crystal  symmetry  functional  result
AgP<sub>3</sub>O<sub>8</sub>  C2/m  r2SCAN  effective electron mass at 9° to the [10−1] direction 0.46 mₑ; electron effective mass m<sub>e</sub>* along the b direction 0.57 mₑ; effective electron mass at 10° to the [101] direction 0.70 mₑ
ScLi<sub>2</sub>KCl<sub>6</sub>  R3  r2SCAN  conduction-band effective mass parallel to the ab plane 36 mₑ; effective mass of electrons along the crystallographic c axis 15 mₑ
CuTlLi<sub>2</sub>Cl<sub>4</sub>  Cmcm  r2SCAN  electron effective mass along [100] 0.39 mₑ; effective mass of electrons along the crystallographic c axis 1.5 mₑ; electron effective mass m<sub>e</sub>* along the b direction 6.2 mₑ
SrY2F8  C2/m  r2SCAN  electron effective mass at 8° from the normal to the ab plane 1.0 mₑ; electron effective mass in a direction tilted 8 degrees from the a axis 1.1 mₑ; electron effective mass m<sub>e</sub>* along the b direction 1.4 mₑ